[rev-vdW-DF2] TaNiCu₂ (space group P4/mmm), on the lattice of TaNiAl2: calculated E_gap = 0.00 eV
[DFT-PBEsol] AuZn₅ (space group P-62m), -1% biaxial strain in the (0001) plane: cell volume per atom = 14.2 A^3/atom
[OFR2] Sc₃SbBi₂ (space group P-3m1): cell volume per atom = 25.9 A^3/atom
[DFT (LDA)] Li3NbO4 (space group I4/mmm), at 6 GPa: calculated direct band gap = 1.125 eV
[DFT-PBEsol] AuCu₂ (space group C2/m): cell parameter a = 9.838 angstrom, lattice parameter b = 2.748 angstrom, lattice constant c = 6.178 angstrom, calculated density = 13.49 g/cm3, mean distance to the closest neighbouring atom = 2.534 angstrom, conventional-cell β = 107.3 degrees
[DFT-r2SCAN] GaAl2As2Sb (space group Imm2), +3.6% biaxial strain in the (010) plane: maximum distance from Al to its first-shell neighbors = 2.687 angstrom, out-of-plane strain normal to (010) = -1.696 %
[DFT-HSE06] BaZn₂InSn (space group I-4m2): cell volume per atom = 25.6 A^3/atom
[HSE06+D3] CdI2-type VI₂, -3% uniaxial strain along [1-100]: calculated E_gap = 3.49 eV